First-principles data

ordered Hg$_{0.25}$Zn$_{0.75}$Se$_{0.5}$Te$_{0.5}$ [Pmm2], +0.5% uniaxial strain parallel to [100]; PBEsol; atomic volume: 27 Å³/atom
CoGeTi [P$\bar{6}$2m]; MACE-MPA-0 (machine-learned potential); atomic volume: 14 Å³/atom